Task: estimate the ωB97M-V//ωB97X-D3(BJ) result for non-resonant production of the fragment ion pair Ru⁺ + O₂CH⁻ by electron impact on gaseous Ru(O₂CH) (remark: not checked against measurements; an atom's spin-orbit lowering may be too small).
Answer: thermochemical threshold energy at 0 K 7.41 eV

Task: estimate the CCSD(T)//ωB97X-D3(BJ) result for the gas-phase ion-pair formation e⁻ + AlH(NEtMe) → AlH⁻ + NEtMe⁺ (rearranged) + e⁻ (remark: not checked against measurements).
Answer: thermochemical threshold energy at 0 K 7.48 eV

Task: estimate the ωB97M-V//ωB97X-D3(BJ) result for the gas-phase dissociative ionization e⁻ + MoCl3(PMe3)2 → MoCl2(PMe3)2 + Cl⁺ + 2 e⁻ (remark: not checked against measurements; a ground state's spin is unsure).
Answer: thermochemical threshold energy at 0 K 16.58 eV

Q: What does ωB97M-V//ωB97X-D3(BJ) give for the gas-phase ion-pair formation e⁻ + TiCl(OMe)3 → TiCl(OMe)2⁺ + OCH3⁻ + e⁻ (remark: not checked against measurements)?
A: The thermochemical threshold energy at 0 K is 9.86 eV.